| Formula | Space group | Case | Theory | Remark | Result |
|---|---|---|---|---|---|
| Li$_3$H$_3$N$_2$ | Pm | S substituting for N (S$_\text{N}$) (4-fold site), 1/8 substitution | vdW-DF2 | doubtful | net spin magnetisation per cell 0.001 μ_B; maximum local spin moment 0.000 μ_B |
| cubic zirconium vanadate | Pa$\bar{3}$ | W substituting for Zr (W$_\text{Zr}$), 1/4 substitution | r2SCAN meta-GGA | doubtful | net spin magnetisation per cell 0.500 μ_B; maximum local spin moment 0.105 μ_B |
| K2NiBr5 | I4mm | neutral Ni vacancy, 32-atom cell | r2SCAN meta-GGA | - | net spin magnetisation per cell 4 μ_B; maximum local spin moment 1.287 μ_B |
| germanium disulfide | Fdd2 | Ir substituting for Ge (Ir$_\text{Ge}$) (site 1 of 2), dopant: Ir, 16.7% | r2SCAN+D3(BJ) | - | net spin magnetisation per cell 1 μ_B; maximum local spin moment 0.385 μ_B |
| SrSnS3 | Cmcm | As substituting for S (5-fold site), 1 in 18 | r2SCAN meta-GGA | - | net spin magnetisation per cell 1 μ_B; maximum local spin moment 0.502 μ_B |
| GdFe$_2$ | Fd$\bar{3}$m | Al substituting for Fe (Al$_\text{Fe}$), 1/16 substitution | r2SCAN meta-GGA | doubtful | net spin magnetisation per cell 86.18 μ_B |
| Na$_4$Ag$_2$PSb | Amm2 | Si substituting for Sb (Si$_\text{Sb}$), 1/4 substitution | r2SCAN+D3(BJ)-ATM | - | net spin magnetisation per cell 1 μ_B; maximum local spin moment 0.249 μ_B |
| chalcopyrite cadmium tin phosphide | - | Sc substituting for Cd (Sc$_\text{Cd}$), 1/8 substitution | DFT-LDA | doubtful | net spin magnetisation per cell 0.315 μ_B; maximum local spin moment 0.092 μ_B |